Calculations on InAu<sub>5</sub>La<sub>6</sub> in Immm with r2SCAN meta-GGA yield a DOS(E<sub>F</sub>) (with SOC) of 0.70 per eV per atom.